Computed values

* monoclinic Ag2MgSiTeS3 in Cm, #8, temperature: 300, mass of: S, mass: 79.0: Boltzmann equation in r²SCAN, with S's mass set to 79 r2SCAN Boltzmann-transport lattice thermal conductivity κ_lat at room temperature, averaged over x, y and z, with the mass of one element artificially changed 0.69 W/m·K, phonon thermal conductivity κ_ph in the highest-κ direction at room temperature, from the Boltzmann equation with r2SCAN and a modified mass for one element 0.83 W/m·K, lowest directional κ_L at room temperature (r2SCAN, phonon BTE, mass of one element altered) 0.58 W/m·K, κ_L,max/κ_L,min at room temperature (r²SCAN, BTE, mass of one element modified) 1.44, κ_lat (avg., isotopically pure, 300 K, r2SCAN-BTE, mass of one element modified) 0.71 W/m·K, mean relative phonon linewidth at room temperature (BTE, r2SCAN, one element's mass changed) 6.14 %
* LiCuO in I4/mmm: r2SCAN meta-GGA max. principal κ_L (300 K, BTE, r2SCAN) 8.45 W/m·K
* perovskite lanthanum lutetium oxide: HSEsol, of the electrons alone, at long wavelengths optical index n 2.031, birefringence 0.051
* HfZr3O in Pm-3m: r2SCAN meta-GGA incompressibility 135 GPa
* monoclinic Li4Ni3Ti5O16 in P2/m, #10: r²SCAN+U total magnetic moment per atom 0.14 μB/atom
* Sr3P4 in Fdd2, temperature: 600, bands: hse06, doping: 19: Boltzmann transport at a constant relaxation time (r²SCAN's bands fitted to HSE06's, with spin-orbit coupling) Seebeck coefficient at 600 K and an electron concentration of 10¹⁹ cm⁻³ in the constant relaxation time approximation -449 μV K⁻¹, m*_cond (10¹⁹ electrons/cm³, 600 K) 0.80 mₑ, complexity factor at 600 K under 10¹⁹ cm⁻³ electron doping 2.9, peak thermoelectric power factor (PF) for electrons at 600 K with a constant relaxation time of 10 fs 29.8 μW/(cm K²), maximum n-type power factor along the best axis at 600 K (τ = 10 fs) 44.5 μW/(cm K²), best-to-worst-axis S²σ ratio at 600 K, at the electron concentration that maximises the best-axis S²σ 4.4
* B1 zirconium(III) nitride: r2SCAN meta-GGA r2SCAN resistivity of a square wire of width 8 nm at room temperature, including any spin-orbit correction 20.8 uOhm cm, electron transport relaxation time τ_tr at room temperature (Drude model, r2SCAN, incl. any SOC correction) 4.3 fs, electrical resistivity due to phonon scattering at 77 K in the Ziman approximation, using r2SCAN with any correction for spin-orbit interaction 1.39 uOhm cm, plasma frequency (r2SCAN, with any SOC correction) 8.90 eV, d ln ρ_e-ph/dT at room temperature (r2SCAN, SOC-corrected where applicable) 0.421 % per K, resistivity anisotropy ρ_max/ρ_min (r2SCAN, with any spin-orbit correction) 1.00
* tetragonal CrGeSbO6 in P42nm, #102: Boltzmann equation in the hybrid HSE06 coherence fraction κ_C/κ_L at room temperature (HSE06, BTE) 1.01 %, mode-averaged relative phonon linewidth ⟨Γ/ω⟩ (HSE06 + BTE, 300 K) 0.68 %
* cubic Sc4RuAl3 in Im-3m, #229, spin-orbit: if heavy: r²SCAN with the coupling to phonons γ (r2SCAN, with SOC correction if any) 38.31 mJ/(mol K²)
* tetragonal Pd5TlP in P4/mmm, #123: r2SCAN meta-GGA mass per unit volume 11.46 g cm⁻³, energy relative to competing phases -39 meV per atom, cohesive energy E_c 4.15 eV per atom, D(E_F) 0.15 per eV per atom
* hexagonal Zr2PbN in P63/mmc, #194: phonons alone in r²SCAN, at 300 K mean free path of conduction electrons at room temperature with the r2SCAN meta-GGA 6.2 nm
* trigonal Ti3TcRh2 in P-3m1, #164: r2SCAN meta-GGA mass per unit volume 8.46 g cm⁻³, energy relative to competing phases 7 meV per atom, cohesive energy E_c 6.00 eV per atom, D(E_F) 0.70 per eV per atom
* alpha-gallium mononitride, bands: hse06, direction: fastest, kelvin: 300, field: 100, length: 50: ensemble Monte Carlo (on r²SCAN's valleys corrected by HSE06) electron peak velocity v_peak 3.24 10⁷ cm/s, field E at which electron v_d reaches 90% of v_max 130 kV/cm, electric field at peak electron drift velocity 190 kV/cm, relative decrease in electron velocity between the peak-velocity field and twice that field 36 %, drift velocity of electrons in an electric field of 100 kV/cm 2.59 10⁷ cm/s, average energy per electron in an electric field of 100 kV/cm 0.119 eV
* Cu2GeTeS2 in Imm2: HSE06 hybrid DFT calculated band gap 1.08 eV
* Sc2NH in P3m1: r²SCAN+rVV10 incompressibility 130 GPa
* rhombohedral Li2Mg3Si2 in R3m, #160: Boltzmann equation in r²SCAN off-diagonal share of κ_lat at room temperature with the r2SCAN meta-GGA 13.06 %, ratio of maximum to minimum directional lattice thermal conductivity at room temperature from the Boltzmann transport equation with the r2SCAN functional 1.09, lattice thermal conductivity along the least conductive direction at room temperature (BTE, r2SCAN) 3.26 W/m·K, average frequency-normalised phonon broadening at room temperature at the r2SCAN level 3.1 %, average κ_L at room temperature (BTE, r2SCAN) 3.36 W/m·K
* tetragonal silver aluminum ditelluride (AgAlTe2) in I-42d, #122: HSE06+D3 calculated minimum direct energy gap 2.31 eV, calculated E_g^SOC 2.11 eV, mass per unit volume 5.54 g cm⁻³, energy relative to competing phases -28 meV per atom; vs measured: band gap 2.35 eV (chalcopyrite), band gap 2.27 eV (chalcopyrite, direct)
* monoclinic SrSe3 in Pc, #7, plane: (1 0 -1), donors: 10, acceptors: 10, bias: 0.3, permittivity: 13.6: Kwant, on bands from HSE06 with spin-orbit coupling (remark: with a chosen permittivity of 13.6) reverse tunneling current at V_R = 0.3 V 5.6 log₁₀ of A/cm², tunnelling resistance at zero bias -4.6 log₁₀ of Ω cm², forward peak current density of the tunnel junction 2.5 log₁₀ of A/cm²
* hexagonal SrHf3N4 in P63/mmc, #194: r²SCAN, for the best-conducting or the mean polarisation lowest plasmon energy (best-conducting or mean polarization) 2.41 eV
* (01-15)-oriented rhombohedral Ag2ZrTeO6 surface in R-3, #148: r2SCAN meta-GGA (remark: may be polar) surface formation energy 1.22 J/m2
* (611)-oriented cubic Sc4Te3 surface in I-43d, #220: r2SCAN meta-GGA surface formation energy 0.76 J/m2
* orthorhombic Mg3Ni2Hg2 in Cmmm, #65: r²SCAN+rVV10 enthalpy of formation -0.10 eV per atom
* rhombohedral BiZnO3 in R3, #146: r²SCAN's bands fitted to HSE06's (with spin-orbit coupling) energy gap E_g of the band structure used, at the HSE06+SOC level 1.46 eV
* hexagonal KSnAs in P63mc, #186: r²SCAN+rVV10 mass per unit volume 4.16 g cm⁻³, energy relative to competing phases -36 meV per atom, cohesive energy E_c 2.99 eV per atom